DFT results

* Ca2Zn3CdSe4Te2 [P1]: r2SCAN+D3(BJ) (remark: doubtful: it includes the strain energy of another functional's geometry) energy of formation -1.09 eV per atom
* WCu3 [P63/mmc]: MACE-MPA-0 (machine-learned potential) energy of formation 0.42 eV per atom
* NbV2In3 [C2/m]: rev-vdW-DF2 energy of formation 0.20 eV per atom
* SrCaAg4S4 [C2/m]: PET-OMAD-S+D3(BJ) (machine-learned potential) energy of formation -0.99 eV per atom
* VSn2S2Se4 [P3m1]: r2SCAN+rVV10 energy of formation -0.58 eV per atom
* Ga3AlAs2P2 [Pmm2]: SCAN+rVV10 energy of formation -0.46 eV per atom
* Bi3SbTe6 [Pm]: r2SCAN+D3(BJ) energy of formation -0.23 eV per atom
* Sc2ZrAlC [P4/mmm]: rev-vdW-DF2 (remark: doubtful: it includes the strain energy of another functional's geometry) energy of formation -0.66 eV per atom
* HfZrSi2As2 [P4mm]: SevenNet-l3i5 (machine-learned potential) energy of formation -0.79 eV per atom
* CdTl4P4S [R3m]: WC energy of formation 0.07 eV per atom
* La2CdAl7 [P4mm]: DFT (r2SCAN) energy of formation -0.38 eV per atom
* Fe7Pd [Im-3m]: PET-OMat-S (machine-learned potential) energy of formation 0.05 eV per atom
* HfZrTi2S8 [P3m1]: SCAN+rVV10 energy of formation -1.68 eV per atom
* Ti2Au2NiCuZn2 [P-4m2]: DFT (r2SCAN) energy of formation -0.30 eV per atom
* MoRu4Al3 [P4/mmm]: hybrid DFT (HSE06) (remark: doubtful: it includes the strain energy of another functional's geometry) energy of formation -0.77 eV per atom
* Ba2Sr2Ti2Te7Se [P1]: PET-OMat-S (machine-learned potential) energy of formation -1.31 eV per atom
* InGa3S2Se4 [Cm]: DFT (r2SCAN) energy of formation -0.70 eV per atom
* La2ZnO4 [I4/mmm]: vdW-DF2 energy of formation -3.13 eV per atom
* In5GaP4As2 [P1]: PET-OMAD-S+D3(BJ) (machine-learned potential) energy of formation -0.17 eV per atom
* TaV3CN [Cm]: optB88-vdW (remark: doubtful: it includes the strain energy of another functional's geometry) energy of formation -0.86 eV per atom
* BeCaSnSiP4 [I-4]: DFT (r2SCAN) energy of formation -0.33 eV per atom
* AuSbO2 [P2_1/m]: MACE-MPA-0 (machine-learned potential) energy of formation -0.89 eV per atom
* Sc2TaTi3Fe6 [I4mm]: PET-OMat-S (machine-learned potential) energy of formation -0.30 eV per atom
* CsInI2 [C2/c]: rSCAN (remark: doubtful: it includes the strain energy of another functional's geometry) energy of formation -1.23 eV per atom
* TaNbPt4Al6 [I4/mmm]: DFT (r2SCAN) energy of formation -0.78 eV per atom
* V6In2N [Fm-3m]: DFT (r2SCAN) energy of formation -0.27 eV per atom
* SnGe2N4 [Imma]: DFT (PBEsol) energy of formation 0.04 eV per atom
* chalcopyrite-type NaPN2: PET-OMat-S (machine-learned potential) energy of formation -0.71 eV per atom
* Co2MoSi3 [P-4m2]: DFT (PBEsol) energy of formation -0.48 eV per atom
* TiTa2Mn3 [P4/mmm]: DFT (PBEsol) energy of formation -0.29 eV per atom
* BaIrH6 [R-3m]: DFT (r2SCAN) energy of formation -0.20 eV per atom
* NiAg4 [I4/m]: SCAN (remark: doubtful: it includes the strain energy of another functional's geometry) energy of formation 0.18 eV per atom